4H-SiC in P63mc, P on C's site next to vanadium (V, which isn't a vacancy) on Si's site, 4H polytype, charge 0, spin 1, on the quasi-cubic site of C and the quasi-cubic site of Si, about C3v symmetry, nucleus: C with 3 Si at 1.84 Å and 1 V at 1.99 Å, 1.99 Å from the atom with the most spin, mean of 3 alike by DD-PBE0 on HSE06 geometries -> ¹³C isotropic hyperfine parameter a_iso -9.61 MHz, dipolar ¹³C hyperfine coupling constant T (A∥ = a_iso + 2T) 1.53 MHz, spin-up minus spin-down electron count in the atom's Voronoi cell 0.010 electrons
C in Fd-3m, Be on C's site next to Sn on C's site, charge -1, spin 1/2, about C3v symmetry, nucleus: C with 3 C at 1.50 to 1.51 Å and 1 Sn at 1.93 Å, 3.3 Å from the atom with the most spin, mean of 3 alike by DD-PBE0 on HSE06 geometries -> ¹³C isotropic hyperfine parameter a_iso 14.0 MHz, dipolar ¹³C hyperfine coupling constant T (A∥ = a_iso + 2T) 2.73 MHz, spin-up minus spin-down electron count in the atom's Voronoi cell 0.024 electrons